First-principles data

[r²SCAN+rVV10] ZrGeSe3S [Cmc2_1, #36]: band gap pressure coefficient = -65.5 meV/GPa, calculated volume deformation potential of the band gap a_V = 1.80 eV, calculated rate of change of the minimum vertical gap with the natural logarithm of volume = 2.42 eV, bulk modulus of elasticity = 27.4 GPa